| Crystal | Space group | Theory | Formation energy from the elements [eV/atom] |
|---|---|---|---|
| Ni15Fe4Mn | P4/mmm, #123 | PET-OMat-S (machine-learned potential) | -0.1 |